- LaCeBr6 (P-6), -1.5% uniaxial strain along [0001]: PBE+D3 net spin moment 0.1 μB/atom
- Na2CoNiO4 (Pc): PBE+U net spin moment 0.9 μB/atom